Calculated properties

1. HfZrN2 [C2/m]: optB86b-vdW (remark: doubtful: it includes the strain energy of another functional's geometry) formation enthalpy -1.99 eV per atom
2. ScNbRuFe [P4mm, No. 99]: PBE (remark: doubtful: it includes the strain energy of another functional's geometry) formation enthalpy -0.32 eV per atom
3. MnFeCo2 [Immm, No. 71]: LDA (remark: doubtful: it includes the strain energy of another functional's geometry) formation enthalpy 0.21 eV per atom
4. TaNbO4F2 [P4/mmm], 1 + 1 superlattice: SevenNet-l3i5 (machine-learned potential) formation enthalpy -2.76 eV per atom
5. ordered Zr0.5Ti0.5Si [P21/m, No. 11], m/n superlattice, m = 2, n = 2: WC (remark: doubtful: it includes the strain energy of another functional's geometry) formation enthalpy -0.88 eV per atom
6. SrLaGe4 [P6/mmm], 1 + 1 superlattice: PBE+D3(BJ) (remark: doubtful: it includes the strain energy of another functional's geometry) formation enthalpy -0.58 eV per atom
7. CdHgZn2S2Se2 [P3m1, No. 156], m/n superlattice, m = 2, n = 2: PBEsol formation enthalpy -0.54 eV per atom
8. Cu3Sn [P63/mmc, No. 194]: MACE-MPA-0 (machine-learned potential) formation enthalpy 0.01 eV per atom; vs lab value: Cu3Sn (ε): formation enthalpy = -33 kJ/mol (298 K)
9. Mo2TeSSe2 [R3m, No. 160], m/n superlattice, m = 1, n = 1: PET-MAD-S 1.6+D3(BJ) (machine-learned potential) formation enthalpy -0.69 eV per atom
10. MgSn2I6 [P-31m, No. 162]: PBEsol+D3(BJ) (remark: doubtful: it includes the strain energy of another functional's geometry) formation enthalpy -1.08 eV per atom
11. Li2SeO3 [Cc, No. 9]: SevenNet-0 (machine-learned potential) formation enthalpy -1.56 eV per atom; vs lab value: Li2SeO3 (phase not stated): formation enthalpy = -1031.8 kJ/mol (298 K, solution calorimetry)
12. Ga2AlInN2As2 [P3m1], 1 + 1 superlattice: PET-OMat-S (machine-learned potential) formation enthalpy -0.04 eV per atom